Computed values

r²SCAN with HSE06 band edges predicts that F on O's site in tetragonal SrSnO3 in I4/mcm (site 4a at 0 0 0.25, in the growth that favours it most) has a formation energy with Fermi level at valence band top (charge +1) of -2.14 eV and a formation energy with Fermi level at valence band top (charge 0) of 1.33 eV.
r²SCAN+rVV10 with HSE06 band edges predicts that a Se vacancy defect in orthorhombic Rb<sub>2</sub>Pd<sub>3</sub>Se<sub>4</sub> in Fddd, no. 70 (at the chemical potential limit most favorable to the defect) (remark: further charges may be stable) has a formation energy with Fermi level at valence band top (charge 0) of 1.19 eV.